Compound	Symmetry	System	Functional	Result
Al5ZnCu3Mn3	P4mm	-	SCAN	net moment 0.69 μB/atom
Al3AsSb2	P3m1	-3% biaxial strain in the (10-10) plane	PBE0@PBE	theoretical smallest direct gap 1.551 eV
TiSiO4	Cmmm	+1.5% biaxial strain in the (010) plane	PET-MAD-S 1.6 (machine-learned potential)	volume 9.3 Å³/atom
ordered Mg0.25Hg0.75O	P3m1	-	PBE	lowest optical phonon at the zone centre (negative if imaginary) -25.68 cm⁻¹